First-principles data

| Crystal | Space group | System | Functional | Remark | Surface energy per unit area [J m⁻²] |
|---|---|---|---|---|---|
| Sc₂Rh₃Ga | No. 164 | (101̄0) slab, 7.6 Å thick | HSE | doubtful: it includes the strain energy of another functional's geometry | 2.06 |
| CaLaCuGa | F-43m | (110) surface, 7.7 Å film | PET-MAD-S 1.6 (machine-learned potential) | - | 0.80 |
| SrHOBr | P63mc | (11-20) surface, 10.4 Å film | MS-PBEl | doubtful: it includes the strain energy of another functional's geometry | 0.32 |
| Rh₅Pt₃ | No. 123 | (110) slab, 7.7 Å thick | GGA-PBEsol | - | 2.59 |